crystal; symmetry; system; theory; N(E) within ~0.4 eV of E_F [states/eV per atom]
WPt6Zn; P4/mmm; neutral He interstitial, 32-atom cell; DFT (PBEsol); 0.546